First-principles data

formula	symmetry	theory	E_f [eV atom⁻¹]
Rb2TlPO4	Imm2	r²SCAN	-2.16
V5Ta	P-62m	r²SCAN-L	0.29